Simulation summary

Cu6Pt5Ni3Co2 in P1, triclinic | LDA | net magnetization 0.32 μB/atom
CuIr in P4/nmm, tetragonal | PBEsol | compression modulus 246 GPa